Calculated properties

- pristine tungsten (100) surface, one impact of a neutral 25 eV He atom, 0° incidence along the surface normal, b = 1.16 Å and b = 1.63 Å for two top-layer W atoms, Ts = 0 K: r2SCAN molecular dynamics (remark: not checked against measurements; a longer run might end differently; one trajectory, not a mean) relaxed depth of the He that stays (below the host's highest atom, negative above it) 2.2 Å, distance from the He that stays to the nearest W atom (after relaxing) 1.75 Å, number of the slab's bonds left broken (between the atoms that remain, after relaxing) 1, number of new bonds in the slab (between the atoms that remain, after relaxing) 0.00